Formula & Case & Functional & Remark & Result \\
\hline
zinc-blende gallium monophosphide & gallium on the phosphorus site, charge +1, spin 3/2, about Td symmetry, nucleus: Ga with 3 P at 2.34 Å and 1 Ga at 2.54 Å, 2.54 Å from the atom with the most spin, mean of 4 alike & HSE & the ground state is unsure & atomic spin population (Voronoi partitioning) 0.226 electrons; spin-up minus spin-down s occupation in the atom's PAW sphere 0.017 electrons; l = 1 component of the spin population in the atom's PAW sphere 0.163 electrons; d-projected spin magnetization within the atom's PAW sphere 0.025 electrons \\
4H-carborundum & cadmium-on-silicon substitution, 4H polytype, charge +1, spin 3/2, on the hexagonal site of Si, about C3v symmetry, nucleus: Si with 4 C at 1.86 to 1.88 Å, 1.86 Å from the atom with the most spin, mean of 3 alike, the lower in isotropic coupling's size of 2 such & PBEsol on HSE06 geometries & - & atomic spin population (Voronoi partitioning) 0.011 electrons \\
sinoite (disilicon dinitride oxide) & cobalt-on-silicon substitution, charge +1, spin 3, about C1 symmetry, nucleus: Si with 1 O at 1.61 Å and 3 N at 1.71 to 1.76 Å, 3.22 Å from the atom with the most spin, mean of 2 alike & HSE & - & atomic spin population (Voronoi partitioning) 0.006 electrons; spin-up minus spin-down s occupation in the atom's PAW sphere -0.003 electrons; l = 1 component of the spin population in the atom's PAW sphere -0.005 electrons; d-projected spin magnetization within the atom's PAW sphere 0.005 electrons \\
zinc-blende gallium monoarsenide & tellurium-on-arsenic substitution neighboring a vacant gallium site, charge 0, spin 1, about C3v symmetry, nucleus: Te with 3 Ga at 2.64 Å, part of the defect, 3.68 Å from the atom with the most spin & HSE & the ground state is unsure; probably depends on the cell's size & atomic spin population (Voronoi partitioning) 0.016 electrons; spin-up minus spin-down s occupation in the atom's PAW sphere -0.001 electrons; l = 1 component of the spin population in the atom's PAW sphere 0.010 electrons; d-projected spin magnetization within the atom's PAW sphere 0.003 electrons \\